First-principles data

SiH₄ on Si-precovered Ru(10-15) (5.9 Si/nm²) (simulation cell of 1.35 nm² in the surface plane) was studied in rev-vdW-DF2 (remark: it may split as it lands), where its net adsorbate charge (Bader partitioning of the electron density) equals 0.06 e, its Δφ on adsorption equals -0.07 eV and its highest harmonic wavenumber of the adsorbate equals 2138 1/cm. Within rev-vdW-DF2, CH2OH adsorbed on Rh(211) precovered with 1.7 (EtCp) per nm² (1.78 nm² cell) is found to have a net adsorbate charge (Bader partitioning of the electron density) of -0.12 e, a Δφ on adsorption of -0.05 eV and a highest harmonic wavenumber of the adsorbate of 3280 1/cm.